gaseous MoCp(CO)(NO)⁻, doublet, anion of: carbonyl(cyclopentadienyl)(nitrosyl)molybdenum / ωB97X-D3(BJ) / shortest Mo–C bond length (central atom to ligand): 1.934 angstrom / longest Mo–C distance from the central atom to a ligand: 2.405 angstrom / molybdenum–nitrogen distance: 1.778 angstrom / carbon–molybdenum–cyclopentadienyl angle: 124 deg / angle subtended at Mo by C and N: 90 deg / Cp–Mo–N bond angle: 146 deg
gaseous GaCl(OH), name: chloro(hydroxo)gallium / binary-encounter-Bethe (BEB) theory on Hartree-Fock orbitals with an ωB97M-V threshold (remark: not checked against measurements) / total electron-impact ionization cross section Q_ion(10 eV): 0.0798 Å² / total electron-impact ionization cross section Q_ion(12 eV): 0.259 Å² / total electron-impact ionization cross section Q_ion(15 eV): 1.06 Å² / total electron-impact ionization cross section Q_ion(20 eV): 2.81 Å² / total electron-impact ionization cross section Q_ion(30 eV): 5.13 Å² / total electron-impact ionization cross section Q_ion(50 eV): 7.12 Å²